DD-RSH-CAM predicts that a Bi-on-Sb substitution (BiSb) in orthorhombic antimony selenide in Pnma (on the 4c site with 6 Se neighbours at a mean 2.95 Å) has a Bi–Se nearest-neighbour bond length for charge +2 of 2.79 angstrom, a displacement of Bi from the lattice site in charge state +2 of 0.51 angstrom, a Bi–Se nearest-neighbour bond length for charge 0 of 2.77 angstrom and a displacement of Bi from the lattice site in charge state 0 of 0.12 angstrom.